{"formula": "monoclinic HfO2(-111) after chlorination, with terminal and bridging Cl densities of 2.3 and 6.9 per nm²", "case": "recoil ejection of O from the surface, cell 1.31 nm², 0 K, O lying 2.20 Å below the highest atom (3 O-Hf bonds to the surface) recoiling with 14.02 eV at 50° from the outward normal, azimuth random and open, single trajectory", "xc": "r2SCAN molecular dynamics", "remark": "may be off, as the trajectory didn't conserve energy well", "kinetic energy of the O along the normal (at 91.66 fs) [eV]": 0.80, "kinetic energy of the O along the normal (at 111.91 fs) [eV]": 0.50, "kinetic energy of the O along the normal (at 131.94 fs) [eV]": 0.52, "kinetic energy of the O along the normal (at 152.13 fs) [eV]": 0.51}